crystal; system; theory; remark; result
H-saturated 4H-SiC(000-1) with single-bilayer steps; "reaction NH3(g) + H* → NH2* + H2(g) (exchange with a surface group; the two bonds swap partners) at a surface Si atom at a step's edge, 2.62 nm² cell"; r2SCAN+rVV10; -; "R(N-Si) in the transition-state geometry, new bond 1.96 angstrom; d(H–H) at the TS (bond formed) 0.90 angstrom; TS bond length of the N–H bond that is cleaved 1.42 angstrom; TS bond length of the Si–H bond that is cleaved 1.87 angstrom; lower bound on ν‡ (imaginary mode, absolute value) 1043 1/cm"
otherwise H-passivated Si(111) surface; reaction NH3(g) → NH2* + H* (dissociative adsorption) at two neighbouring top atoms (bare Si and bare Si), 1.15 nm² cell; r2SCAN+rVV10; -; "R(N-Si) in the transition-state geometry, new bond 1.85 angstrom; R(H-Si) in the transition-state geometry, new bond 1.85 angstrom; TS bond length of the N–H bond that is cleaved 1.40 angstrom; lower bound on ν‡ (imaginary mode, absolute value) 1286 1/cm"
adsorbate-free Si(001)-(2×1); "reaction NH3(g) → NH2* + H* (dissociative adsorption; NH2 goes to the Si atom and H to the Ge atom) at neighbouring atoms of two dimers in one row (bare Si and bare Ge), 2.36 nm² cell"; r2SCAN+rVV10; -; "R(N-Si) in the transition-state geometry, new bond 1.82 angstrom; R(H-Ge) in the transition-state geometry, new bond 1.74 angstrom; TS bond length of the N–H bond that is cleaved 1.58 angstrom; lower bound on ν‡ (imaginary mode, absolute value) 1065 1/cm"
amorphous Si3N4, surface groups: 4.3 NH2/nm² + 4.3 NH/nm²; "reaction Mo(NMe2)4 → MoC8H24N4* (in which the surface's N-Si bond parts; Mo(NMe2)4 = tetrakis(dimethylamido)molybdenum), 1.16 nm² cell"; r2SCAN+rVV10; "a structure isn't fully relaxed; one patch of a glass that a learned potential made; the slab has a lower form"; "N–Si separation at the saddle point for the bond that forms 2.46 angstrom; d_TS(N–Si) of the bond cleaved in the reaction 2.25 angstrom; lower limit on the imaginary-mode wavenumber at the TS 202 1/cm"